Computed values

compound, system, method, remark, result
Al(N(CH3)2)3Cl adsorbed on Al-terminated θ-CuAl2(001), -, rev-vdW-DF2, -, shortest bond from adsorbate Al to surface Al 3.04 Å; shortest bond from adsorbate N to surface Al 2.06 Å; longest Al-N bond length within the adsorbate 1.96 Å; C-N bond length within the adsorbate 1.49 Å; Al-Cl bond length within the adsorbate 2.17 Å
AlBr3 adsorbed on Al/Sc-terminated Al3Sc(111), -, rev-vdW-DF2, -, shortest bond from adsorbate Al to surface Al 2.61 Å; shortest bond from adsorbate Al to surface Sc 3.14 Å; shortest bond from adsorbate Br to surface Sc 2.81 Å; longest Al-Br bond length within the adsorbate 2.55 Å
Al(CH3CH(CH2)CH3)2(CH3) adsorbed on Al-terminated γ-TiAl(110), -, rev-vdW-DF2, -, shortest bond from adsorbate Al to surface Al 2.69 Å; shortest bond from adsorbate Al to surface Ti 2.98 Å; shortest bond from adsorbate C to surface Al 2.21 Å; longest Al-C bond length within the adsorbate 2.21 Å; longest C-C bond length within the adsorbate 1.55 Å
atomic Al adsorbed on Al-terminated RuAl(100) precovered with 20.5 O per nm², 1.07 nm² of surface per periodic cell, rev-vdW-DF2, the surface itself rearranges; an adsorbed state may be short-lived; the layer has a lower arrangement that the search missed; may include a further rebuilding of the surface, shortest bond from adsorbate Al to surface Al 2.48 Å